When the (100) surface of Pt3Si (space group Pnma) (11.0 Å film) is calculated with PET-OMat-S (machine-learned potential), the surface energy is 1.50 J m⁻².
When BaMgBi2(100) surface (space group P4/nmm) (4.7 Å film) is calculated with DFT (PBEsol), the surface energy is 0.56 J m⁻².
When Ta4IrCo(101) surface (space group P4/mcc) (3.9 Å film) is calculated with hybrid DFT (HSE06) (remark: doubtful: it includes the strain energy of another functional's geometry), the surface energy is 2.92 J m⁻².
When ordered PbS0.5Se0.5(101) surface (space group P4/nmm) (12.3 Å film) is calculated with DFT (LDA) (remark: doubtful: it includes the strain energy of another functional's geometry), the surface energy is 0.51 J m⁻².
When Ga4GeSb2Te(100) surface (space group I-42m) (6.0 Å film) is calculated with hybrid DFT (HSE06), the surface energy is 0.63 J m⁻².
We ran rSCAN on Hg3SeTe2(100) surface (space group I-4m2) (4.5 Å film) (remark: doubtful: it includes the strain energy of another functional's geometry) and found that its surface energy is 0.12 J m⁻².
We ran DFT (r2SCAN) on Heusler TiNi2Ga(110) surface (space group Fm-3m) (8.2 Å film) and found that its surface energy is 1.87 J m⁻².
We ran PET-OMat-S (machine-learned potential) on Ba2TiSe4(100) surface (space group I4/mmm) (9.8 Å film) and found that its surface energy is 0.29 J m⁻².
We ran CHGNet 0.3.0 (machine-learned potential) on PuCl3(0001) surface (space group P6_3/m) (8.3 Å film) and found that its surface energy is 0.08 J m⁻².
We ran MACE-MPA-0 (machine-learned potential) on Ca3MnGa3Ge2(10-10) surface (space group P-62m) (12.0 Å film) and found that its surface energy is 0.83 J m⁻².
When Sc3AsS2(10-10) surface (space group P-3m1) (12.9 Å film) is calculated with DFT (LDA) (remark: doubtful: it includes the strain energy of another functional's geometry), the surface energy is 1.54 J m⁻².
When the (010) surface of CaMnF6 (space group C2/m) (11.4 Å film) is calculated with r²SCAN+rVV10, the surface energy is 0.72 J m⁻².
We ran DFT (r2SCAN) on In2Al2PAs3(11-20) surface (space group P3m1) (4.1 Å film) and found that its surface energy is 0.51 J m⁻².
When the (11-20) surface of Hf2ZnC (space group R-3m) (9.7 Å film) is calculated with PET-MAD-S 1.6 (machine-learned potential), the surface energy is 2.40 J m⁻².
When the (010) surface of Na2Cu2CrTe4 (space group C2/m) (4.0 Å film) is calculated with DFT (PBEsol), the surface energy is 0.34 J m⁻².
When Mg4AgGa5(101) surface (space group P4/mmm) (8.9 Å film) is calculated with DFT (LDA) (remark: doubtful: it includes the strain energy of another functional's geometry), the surface energy is 0.93 J m⁻².